DFT results

With HSE06 on r²SCAN geometries, we obtain for a Zn atom (bonded to 4 O; 3.84 Å from the defect) at an O vacancy holding one H (charge +1; as H on metal; the missing O was bonded to 2 Ga and 1 Zn; nearest metals Ga at 1.8 Å, Ga at 2.7 Å, Zn at 3.0 Å, Zn at 3.5 Å and Ga at 3.6 Å) in a-GaZnO (Ga:Zn = 1:1) (remark: such values missed their lab check; a learned potential made the glass) a zinc-67 quadrupolar coupling C_Q of 19.6 MHz.
Calculations on a Zn atom (bonded to 4 O; 2.59 Å from the defect) at interstitial H (charge -1; as H on metal; nearest metals Zn at 1.7 Å, Zn at 1.7 Å, Zn at 2.1 Å, Zn at 2.6 Å and In at 3.1 Å) in a-InZnO (In:Zn = 1:5) with LAK on r²SCAN geometries (remark: such values missed their lab check; a learned potential made the glass; usually not the lowest form at this charge) yield a zinc-67 quadrupolar coupling C_Q of 14.0 MHz.
Calculations on a Zn atom (bonded to 4 O at 1.86 to 2.03 Å) in amorphous In-Zn oxide (In:Zn = 1:2) (defect-free, quenched sample 6) with r²SCAN (remark: such values missed their lab check; a learned potential made the glass) yield a zinc-67 quadrupolar coupling C_Q of 29.3 MHz and an electric-field-gradient (EFG) asymmetry η of 0.69.
Calculations on a Zn atom (bonded to 3 O and 1 H; to 4 O without the defect; 1.74 Å from the defect) at an O vacancy holding two H (charge +2; as one H on metal and a hydroxyl; the missing O was bonded to 4 Zn; nearest metals Zn at 1.9 Å, Zn at 2.0 Å, Zn at 2.4 Å, Zn at 2.7 Å and Zn at 3.5 Å) in a-GaZnO (Ga:Zn = 1:5) with LAK on r²SCAN geometries (remark: such values missed their lab check; a learned potential made the glass) yield a zinc-67 quadrupolar coupling C_Q of 22.3 MHz.
With r²SCAN, we obtain for a Zn atom (bonded to 4 O; 3.62 Å from the defect) at interstitial H (charge -1; as H on metal; nearest metals In at 1.8 Å, In at 1.9 Å, Zn at 2.9 Å, Zn at 3.0 Å and Zn at 3.2 Å) in a-InZnO (In:Zn = 1:1) (remark: such values missed their lab check; a learned potential made the glass; usually not the lowest form at this charge) a zinc-67 quadrupolar coupling C_Q of 19.4 MHz and an electric-field-gradient (EFG) asymmetry η of 0.20.
Calculations on a Zn atom (bonded to 3 O; 2.56 Å from the defect) at interstitial H (charge -1; as a hydroxyl; nearest metals Ga at 2.4 Å, Zn at 2.4 Å, Zn at 2.5 Å, Zn at 2.6 Å and Zn at 2.7 Å) in a-GaZnO (Ga:Zn = 1:2) with HSE06 on r²SCAN geometries (remark: such values missed their lab check; a learned potential made the glass; metals trap two of the electrons, and in HSE06 such forms are almost never as stable as charge +1) yield a zinc-67 quadrupolar coupling C_Q of -13.5 MHz.